Computed values

With an optimally tuned hybrid (PBE-based), we obtain for lithium metasilicate (Li$_2$SiO$_3$) [No. 36] an offset of the lowest direct gap above the band gap, calculated with the optimally tuned hybrid of 0.34 eV, an optimally tuned short-range exact-exchange fraction of 38.1 % and a WF spread Ω for the orbital used to tune the hybrid of 1.08 Å².